First-principles data

a Si dangling bond (backed by three C) with added S near the interface of SiO2 on the polar faces of 4H-SiC, 0.8 Å into the 4H-SiC from interface 1, the Si face, (0001), of 4H-SiC against SiO2 by HISS (remark: one site in one model; the site was built around H, so may be tight; a lower structure may be missing; the passivant also bonds to other atoms; its rebonding leaves an atom further out short of a bond; not checked against measurements) -> Eb(S) at constant q = 0 (vs. free S atom, Eb > 0 means bound) 2.49 eV
Si4O5N2 on Si(001), Si dangling bond (backed by three Si, a model of the Pb1 centre) with added S near the interface, 1.1 Å into the Si from interface 2 by HSE06 hybrid DFT (remark: one site in one model; the site was built around H, so may be tight; a lower structure may be missing; the passivant also bonds to other atoms; not checked against measurements) -> Eb(S) at constant q = +1 (vs. free S atom, Eb > 0 means bound) 2.99 eV, Eb(S) at constant q = 0 (vs. free S atom, Eb > 0 means bound) 2.53 eV, Eb(S) at constant q = -1 (vs. free S atom, Eb > 0 means bound) 2.83 eV, binding energy Eb with respect to a free S atom (EF at the Si VBM, Eb > 0 if bound) 2.99 eV, Eb vs. free S atom (EF at Si midgap, positive if bound) 2.56 eV, dissociation energy to release a free S atom with the Fermi level at the CBM of Si (positive if bound) 2.82 eV
an O vacancy with added S near the interface of amorphous SiO2 on amorphous InGaZnO4, 5.6 Å into the amorphous SiO2 from interface 1 by HISS (remark: one site in one model; a lower state of another sort isn't counted; not checked against measurements) -> binding energy with respect to atomic S (positive = exothermic binding) at EF = EV + Eg/2 of amorphous InGaZnO4 1.32 eV, energy gain on capture of a free S atom (positive if bound), Fermi level at the a-InGaZnO4 conduction band minimum 3.46 eV
an O vacancy with added S near the interface of amorphous HfO2 on amorphous In3GaZn2O8, 0.5 Å into the amorphous In3GaZn2O8 from interface 1 by HISS (remark: one site in one model; a lower structure may be missing; includes a wider rearrangement of the stack; not checked against measurements) -> energy gain on capture of a free S atom (positive if bound), Fermi level at the a-In3GaZn2O8 valence band maximum 11.34 eV, binding energy with respect to atomic S (positive = exothermic binding) at EF = EV + Eg/2 of amorphous In3GaZn2O8 4.97 eV